DFT results

PBEsol predicts that LaAuZn2 (space group Cmcm) has an elastic Debye temperature of 215.4 K.